Formula & System & Functional & Remark & TS energy vs. gas-phase reactant [eV] & Transition-state energy relative to that on the clean surface, both referenced to the gas phase [eV] \\
\hline
reaction Ru(cymene)(chd)* → Ru(cymene)* + chd* on Ru(10-15) precovered with 5.9 O per nm² & 1.69 nm² cell, chd: 1,3-cyclohexadiene, cymene: p-cymene & optB88-vdW//rev-vdW-DF2 & the same calculation in rev-vdW-DF2 missed its lab check on clean surfaces' barriers; the barrier may be far too high, as the path may not begin at the reactant's lowest pose; the layer rearranges into a higher form than its reference, and a lower one may exist; the search may have missed a lower arrangement of the layer & -2.69 & 2.42 \\